First-principles data

[PET-MAD-S 1.6 (machine-learned potential)] RaI4 in P-1: compression modulus = 13 GPa
[PET-OMat-S (machine-learned potential)] Pt₄Au₃ in R3̄m: compression modulus = 190 GPa
[LDA] AgAuHg2S2 in P-1 (remark: doubtful: it relaxed to a cell whose proportions differ from the given one's by over 8%): compression modulus = 47 GPa
[SevenNet-l3i5+D3(BJ) (machine-learned potential)] ordered In₀.₆Ga₀.₄As₀.₅P₀.₃Sb₀.₂ in Cm: compression modulus = 56 GPa
[MACE-MPA-0 (machine-learned potential)] ordered RbLiZnTe₁.₅S₀.₅ in C2: compression modulus = 19 GPa
[PBEsol] BaAsP₂ in P1̄: compression modulus = 45 GPa
[r2SCAN] Bi₆O₈S in R3̄: compression modulus = 18 GPa
[PBEsol] SrMg₂Pt in R3m: compression modulus = 41 GPa
[PBEsol] Ru₂CoNi in R3̄m: compression modulus = 279 GPa
[PBEsol] ordered In₀.₄Ga₀.₆As₀.₆Sb₀.₄ in Imm2: compression modulus = 55 GPa
[PBEsol] orthorhombic perovskite YGaO₃: compression modulus = 193 GPa
[r2SCAN] Mg₄Ag₆InHg in P2/m: compression modulus = 77 GPa
[r2SCAN] TiTa5Ni2 in P-4m2: compression modulus = 204 GPa
[MACE-MPA-0 (machine-learned potential)] ScZrTi₂P₂ in I4mm: compression modulus = 142 GPa
[PET-OMAD-S (machine-learned potential)] MgRu2Ge2 in I4/mmm: compression modulus = 130 GPa
[PET-MAD-S 1.6 (machine-learned potential)] ordered HgSe₀.₄Te₀.₆ in I4̄m2: compression modulus = 41 GPa
[PET-OMat-S (machine-learned potential)] IrCoNi₂Al₄ in I4mm: compression modulus = 175 GPa
[Stillinger-Weber (force field)] Cd2ZnS2Te in Imm2: compression modulus = 65 GPa
[PBEsol] Ni₄AgPdSn₈ in C2/m: compression modulus = 105 GPa
[SevenNet-l3i5+D3(BJ) (machine-learned potential)] Mo5S7SeTe2 in Cm: compression modulus = 63 GPa
[PBEsol] MgCu₄P₂ in P4₂/mnm: compression modulus = 124 GPa
[PBEsol] MnFeNi6 in P4/mmm: compression modulus = 212 GPa
[PBEsol] Ti2FePtSb2 in I-42d: compression modulus = 156 GPa
[rVV10] ordered HfS₁.₅Te₀.₅ in Pm: compression modulus = 32 GPa
[PET-MAD-S 1.6 (machine-learned potential)] Sc6Te2Se in C2/m: compression modulus = 69 GPa
[PET-MAD-S 1.6 (machine-learned potential)] PbNbF₆ in Fm3̄m: compression modulus = 53 GPa
[SevenNet-l3i5 (machine-learned potential)] Rh₂Ni₃ in R3̄m: compression modulus = 219 GPa
[MACE-MPA-0 (machine-learned potential)] ordered Hf₀.₅Ti₀.₅Nb₂Ga₃ in C2/m: compression modulus = 147 GPa
[rVV10] SnPb3Se4 in C2/m: compression modulus = 27 GPa
[PET-OMat-S (machine-learned potential)] CoPdZn₂ in P4/mmm: compression modulus = 146 GPa
[rVV10] InSeS in Cm: compression modulus = 36 GPa
[SevenNet-l3i5 (machine-learned potential)] La₆MoO₁₂ in R3̄: compression modulus = 117 GPa